Computed values

r2SCAN+rVV10 predicts that C14H14Br2O2Se (space group P-1) has a computed band gap of 2.3 eV.
r2SCAN meta-GGA predicts that Mg6Bi2N (space group Fm-3m) has a computed band gap of 0.0 eV.
HSE06 hybrid DFT gives EuSi6ON8 (space group Imm2) a computed band gap of 3.7 eV.
HSE06 hybrid DFT gives RbNaAgBi (space group P2_1/m) a computed band gap of 1.1 eV.
HSE06 hybrid DFT gives Ba2CeO4 (space group I4/mmm) a computed band gap of 4.4 eV.
HSE06 hybrid DFT gives FeBr2 (space group Ibam) a computed band gap of 3.5 eV.
HSE06 hybrid DFT gives K2CaPu3O12 (space group C2/m) a computed band gap of 2.6 eV.
HSE06 hybrid DFT predicts that BiCrS2 (space group P21/m) has a computed band gap of 0.0 eV.
r2SCAN+rVV10 gives Ca8BiSb5 (space group I-4) a computed band gap of 0.0 eV.
HSE06 hybrid DFT gives Tl3OAt (space group P63/mmc) a computed band gap of 1.6 eV.
HSE06 hybrid DFT predicts that C9H14N2O2S (space group P-1) has a computed band gap of 3.6 eV.
r2SCAN meta-GGA predicts that Rb6Be8O11 (space group P-1) has a computed band gap of 3.4 eV.